Calculated properties

Within rev-vdW-DF2, iridium(IV) oxide (IrO$_{2}$) (space group P4$_{2}$/mnm, #136) is found to have an elastic stiffness constant C$_{33}$ of 638.3 GPa, an elastic stiffness constant C$_{44}$ of 112.2 GPa and a Poisson's ratio (Hill) of 0.334. lanthanum vanadium trioxide (LaVO$_{3}$) (space group R-3c, #167) was studied in GGA-PBEsol, where its DOS near E$_{F}$ (about ±0.2 eV) equals 0.564 states/eV per atom, its spin polarization P close to the Fermi level equals 94.22 % and its largest atomic spin magnetic moment equals 1.713 Bohr magnetons. In experiments on LaVO3 (phase not stated), the ordered moment is 1.3 μB (for V, C-type antiferromagnetic phase, approximate).